Simulation summary

Calculations on TiMoC2 (R3m) with SevenNet-0 (machine-learned potential) yield a wavenumber of the lowest-lying optical phonon at the Brillouin zone centre (negative if imaginary) of 132.5 cm-1.

With HSE06 hybrid DFT, we obtain for Ba2SnPbO6 (C2/m) (under uniaxial strain of -2% in the [100] direction) a longest Ba–X distance (X = first-shell neighbor) of 3.225 Å and an average Poisson strain of 0.544 %.

With TASK, we obtain for Ir2In2B (Immm) (at 1.5 GPa) a DOS within ~0.2 eV of EF of 0.274 states/eV per atom.

With MACE-MPA-0 (machine-learned potential), we obtain for Hf2ZrPtS8 (C2/m) a mean atomic volume of 22.5 A^3/atom.